With ωB97X-D3(BJ), we obtain for gaseous Ir(OH)3⁻ (doublet, anion of: trihydroxoiridium) a zero-point energy of 1.093 eV, a lowest harmonic wavenumber of 126 cm-1 and a highest harmonic wavenumber of 3817 cm-1.
Calculations on Al_Nb at the unstable stacking fault along the 1/2[11̄1] slip path on (110) in niobium (Im3̄m) with RPBE on r2SCAN geometries (remark: not checked against measurements) yield a segregation energy (on the site nearest the fault plane, negative if bound) of -0.018 eV.
Calculations on the self-trapped-hole peroxide state (q = +2) in a-In-Ga-Zn-O with In:Ga:Zn = 1:1:2 (on atoms within a few Å of an O site at the top of the valence band, originally bonded to Zn at 1.95 Å, Zn at 2.02 Å, In at 2.12 Å, In at 2.35 Å) with HISS (remark: a learned potential made the glass; not checked against measurements, and a related check on crystals missed; one site in one model) yield a transition level below conduction band (+2/0) of 2.49 eV and a transition level above valence band (+2/0) of 1.02 eV.
With harmonic transition-state theory on optB88-vdW//rev-vdW-DF2, we obtain for the reaction AlH2Cl* → AlH2* + Cl* on Ir(111) (remark: the same calculation in rev-vdW-DF2 missed its lab check on barriers; the barrier may be far too high, as the path may not begin at the reactant's lowest pose) a log10 of the reaction probability per collision from the gas (300 °C) of 0.0.
With a mean-field microkinetic model on optB88-vdW//rev-vdW-DF2 (worse than guessing on published processes), we obtain for thermal ALD of Mo on Mo(321) using CpMo(CO)2(NO) followed by H₂O (doses: 10 Pa for 2 s then 100 Pa for 10 s, with 5 s purges) (remark: this model missed its lab check; every site acts as a step edge in the model; the model has no sink for the precursor's carbon, so any that stays limits growth; saturation is unsure, as dense layers rebuild the surface; self-limited growth, with solid MoO2 favoured) a net Mo growth per cycle (300 °C) of 3.8 atoms/nm².
With DFT-r2SCAN, we obtain for a Zn atom (bonded to 4 O; 3.09 Å from the defect) at interstitial H (charge -1; as a hydroxyl; nearest metals Ga at 2.4 Å, In at 2.5 Å, Zn at 2.7 Å, In at 2.9 Å and In at 3.0 Å) in amorphous InGaZnO4 of low density (4.75 g/cm³) (remark: such values missed their lab check; a learned potential made the glass; metals trap two of the electrons, and in HSE06 such forms are almost never as stable as charge +1) a quadrupole coupling C_Q of ⁶⁷Zn of 30.7 MHz and a field-gradient asymmetry η of 0.04.
Calculations on Al on Si's site at the single Shockley stacking fault (3,1) on (0001) in SiC (P63mc) (4H polytype, Zhdanov numbers counted towards the Si face, charge -1) with r2SCAN (VASP) yield a Bader charge of Al (on the site nearest the fault plane) of 2.3 e, a shortest Al-C distance (on the site nearest the fault plane) of 1.969 Å, a displacement of Al off its site (on the site nearest the fault plane) of 0.00 Å, a Bader charge of Al (far from the fault) of 2.3 e, a shortest Al-C distance (far from the fault) of 1.971 Å and a displacement of Al off its site (far from the fault) of 0.00 Å.
Calculations on CHCCHCHCHC* → CHCCH* + CHCHC* on Rh(211) with harmonic transition-state theory on rev-vdW-DF2 (remark: this method missed its lab check on barriers) yield a log10 of the forward rate constant in s⁻¹ (200 °C) of 0.0, a log10 of the forward rate constant in s⁻¹ (300 °C) of 2.4, a log10 of the forward rate constant in s⁻¹ (400 °C) of 4.0 and a log10 of the backward rate constant in s⁻¹ (300 °C, per site at unit coverages) of 2.3.